MnMo2F12 (P-1) by r2SCAN+U+rVV10 -> max. atomic-sphere spin moment ms 4.22 μ_B
barium manganate(V) (Ba3Mn2O8) (R-3m) by r2SCAN+U -> max. atomic-sphere spin moment ms 1.53 μ_B
Ag3RhF8 (C222) by DFT (r2SCAN) -> max. atomic-sphere spin moment ms 0.42 μ_B
MnFe2F8 (I-42m) by r2SCAN+U -> max. atomic-sphere spin moment ms 4.18 μ_B
CoRh3Pt (Cmcm) by DFT (r2SCAN) -> max. atomic-sphere spin moment ms 2.23 μ_B
BaRuIrO6 (P312) by DFT (r2SCAN) -> max. atomic-sphere spin moment ms 1.24 μ_B
strontium manganite (SrMnO3) (C2/c) by r2SCAN+U -> max. atomic-sphere spin moment ms 2.52 μ_B, energy by which the best altermagnetic configuration is favored over the best non-altermagnetic one -1.9 meV per magnetic atom; vs experimental value: SrMnO3 (cubic, Pm-3m): ordered moment = 2.6 μB (for Mn, 77 K)
VCr3Al (Cm) by DFT (r2SCAN) -> max. atomic-sphere spin moment ms 2.43 μ_B
Mn(VO)2(PO4)2 (P21/c) by r2SCAN+U -> max. atomic-sphere spin moment ms 4.15 μ_B, energy by which the best altermagnetic configuration is favored over the best non-altermagnetic one -18 meV per magnetic atom
MnCo2AlC (P4/mmm) by DFT (r2SCAN) -> max. atomic-sphere spin moment ms 2.24 μ_B
U3O7F (Amm2) by r2SCAN+U -> max. atomic-sphere spin moment ms 0.89 μ_B
YMnIrGe2 (I-4m2) by DFT (r2SCAN) -> max. atomic-sphere spin moment ms 3.51 μ_B
HfFePtAl (F-43m) by DFT (r2SCAN) -> max. atomic-sphere spin moment ms 1.93 μ_B
Na2Ag2NpTe4 (C2/m) by r2SCAN+rVV10 -> max. atomic-sphere spin moment ms 3.36 μ_B
Zr3FeZn (Fmmm) by DFT (r2SCAN) -> max. atomic-sphere spin moment ms 1.67 μ_B
Rb3YPu2Te6 (C2/m) by r2SCAN+rVV10 -> max. atomic-sphere spin moment ms 4.97 μ_B